{"formula": "alpha-aluminum oxide", "case": "(Y_{Al}–Vac_{O}) defect complex, charge +2, atom: O with 3 Al at 1.78 to 1.94 Å and 1 Y at 2.18 Å, 1.8 Å from the defect", "xc": "r²SCAN", "QTAIM atomic charge of O in the ground state [e]": -1.61, "shift in the QTAIM atomic charge of O from its value in the defect-free crystal [e]": 0.06}
{"formula": "monoclinic hafnia", "sg": "P2_1/c, #14", "case": "(Ba_{Hf}–W_{Hf}) defect complex, charge state 0", "xc": "r²SCAN", "atoms-in-molecules (AIM) charge of one oxygen atom 3.1 Å from the defect's center [e]": -1.25, "atoms-in-molecules (AIM) charge of one oxygen atom 3.3 Å from the defect's center [e]": -1.28, "atoms-in-molecules (AIM) charge of one oxygen atom 3.4 Å from the defect's center [e]": -1.35, "average net Bader charge of 2 oxygen atoms at a distance of 3.7 Å from the defect centre [e]": -1.29, "atoms-in-molecules (AIM) charge of one oxygen atom 3.8 Å from the defect's center [e]": -1.33, "atoms-in-molecules (AIM) charge of one oxygen atom 4.2 Å from the defect's center [e]": -1.34}
{"formula": "ordered Hf0.5Zr0.5O2", "sg": "Pc, #7", "case": "(Sc_{Hf}–Y_{Zr}) defect complex, polar orthorhombic phase, alternating Hf/Zr (001) layers, charge state 0", "xc": "r²SCAN", "atoms-in-molecules (AIM) charge of one oxygen atom 1.1 Å from the defect's center [e]": -1.33, "atoms-in-molecules (AIM) charge of one oxygen atom 1.7 Å from the defect's center [e]": -0.77, "atoms-in-molecules (AIM) charge of one oxygen atom 1.8 Å from the defect's center [e]": -0.69, "atoms-in-molecules (AIM) charge of one oxygen atom 2.7 Å from the defect's center [e]": -1.33, "average net Bader charge of 2 oxygen atoms at a distance of 2.8 Å from the defect centre [e]": -1.33, "atoms-in-molecules (AIM) charge of one oxygen atom 2.9 Å from the defect's center [e]": -1.36}
{"formula": "rhombohedral LAO", "case": "(Mg_{Al}–H_{i}) defect complex, charge state -2", "xc": "r²SCAN", "average net Bader charge of 2 oxygen atoms at a distance of 1.8 Å from the defect centre [e]": -1.47, "average net Bader charge of 2 oxygen atoms at a distance of 2.3 Å from the defect centre [e]": -1.52, "average net Bader charge of 2 lanthanum atoms at a distance of 2.5 Å from the defect centre [e]": 2.04, "average net Bader charge of 2 oxygen atoms at a distance of 2.9 Å from the defect centre [e]": -1.51, "atoms-in-molecules (AIM) charge of one aluminum atom 3.1 Å from the defect's center [e]": 2.51, "atoms-in-molecules (AIM) charge of one aluminum atom 3.2 Å from the defect's center [e]": 2.51}